Computed values

Sn3GeSe8 (space group P2/m, #10); rVV10; volume per atom: 26.1 Å³/atom
InAl3N3As (space group P3m1, #156); GGA-PBEsol (remark: without LO-TO splitting); highest optical phonon frequency at Γ: 721 cm^-1
cubic TiS2 (space group Fd-3m), +4.5% shear strain between [110] and [001]; r²SCAN (remark: without LO-TO splitting); highest optical phonon frequency at Γ: 387 cm^-1
InGaS2 (space group R3m, #160), +1% uniaxial strain along [0001], other dimensions held; PET-OMat-S+D3(BJ) (machine-learned potential); frequency of the lowest Γ-point optical mode (negative values denote imaginary frequencies): 22.39 cm^-1